Computed values

With r²SCAN, we obtain for SrNiCuGe2 (space group I-4m2) a bulk elastic modulus of 81 GPa. With r²SCAN, we obtain for Ta4Nb2FeNi2 (space group I4/mcm) a bulk elastic modulus of 221 GPa. With r²SCAN, we obtain for YIrGa (space group P-62m) (NM calculation) a bulk elastic modulus of 130 GPa. With r²SCAN, we obtain for Be11C4N2 (space group C2/m) a bulk elastic modulus of 171 GPa. Calculations on Ti2ReB2 (space group P4/mbm) with GGA-PBE yield a bulk elastic modulus of 253 GPa. With GGA-PBE, we obtain for Ti6GaPb (space group P-6m2) a bulk elastic modulus of 113 GPa. With r²SCAN, we obtain for MgCuBe (space group Imma) a bulk elastic modulus of 99 GPa. With r²SCAN, we obtain for LaIrSi (space group P2_13) a bulk elastic modulus of 118 GPa. Calculations on hafnium silicon telluride (space group P4/nmm) with r²SCAN yield a bulk elastic modulus of 41 GPa. Calculations on HfAuGa (space group P-6m2) with r²SCAN yield a bulk elastic modulus of 149 GPa. With r²SCAN, we obtain for LaBi2O4Cl (space group P4/mmm) a bulk elastic modulus of 70 GPa. Calculations on CaYB8 (space group Cmmm) with r²SCAN yield a bulk elastic modulus of 167 GPa. With r²SCAN, we obtain for L21 Co2TiAl a bulk elastic modulus of 173 GPa. Calculations on TlPbBr3 (space group Cmcm) with r2SCAN+rVV10 yield a bulk elastic modulus of 25 GPa. With GGA-PBE, we obtain for MoCr2Si6 (space group I4/mmm) (NM calculation) a bulk elastic modulus of 198 GPa. With r²SCAN, we obtain for BaCuCrS3 (space group Cmcm) a bulk elastic modulus of 69 GPa. Calculations on yttrium oxycyanamide (space group P-3m1) with r2SCAN+rVV10 yield a bulk elastic modulus of 133 GPa. Calculations on CuPtO2 (space group Pmna) with r²SCAN yield a bulk elastic modulus of 183 GPa. Calculations on Hg3O2Cl2 (space group P2_1/c) with r2SCAN+rVV10 yield a bulk elastic modulus of 68 GPa. Calculations on V2MnB2 (space group P4/mbm) with r²SCAN yield a bulk elastic modulus of 297 GPa. With GGA-PBE, we obtain for W2Ni3Si (space group P6_3/mmc) a bulk elastic modulus of 269 GPa. With r2SCAN+rVV10, we obtain for BePdF6 (space group P-1) a bulk elastic modulus of 30 GPa. Calculations on LiNdCd2 (space group Fm-3m) with r²SCAN yield a bulk elastic modulus of 46 GPa. Calculations on HgCdP4N8 (space group P-4) with r²SCAN yield a bulk elastic modulus of 169 GPa. With r²SCAN, we obtain for calcium magnesium carbonate (space group R-3c) a bulk elastic modulus of 99 GPa. In the lab, CaMg(CO3)2 (dolomite, R-3) shows a bulk modulus of 94.9 GPa. Calculations on Hf2Nb2N3 (space group R-3m) (no spin) with r²SCAN yield a bulk elastic modulus of 260 GPa. Calculations on LaAgBiSb (space group P4/nmm) with r²SCAN yield a bulk elastic modulus of 62 GPa. Calculations on Zr2ZnGa7 (space group P4mm) (NM calculation) with GGA-PBE yield a bulk elastic modulus of 85 GPa. With r²SCAN, we obtain for MgZrN2 (space group P4/mmm) a bulk elastic modulus of 217 GPa. With r²SCAN, we obtain for NaRuSb (space group P4/nmm) a bulk elastic modulus of 49 GPa. Calculations on Ni2In5Sn (space group P-4m2) with r²SCAN yield a bulk elastic modulus of 73 GPa. Calculations on LaRh2P2 (space group P4/nmm) with r²SCAN yield a bulk elastic modulus of 161 GPa.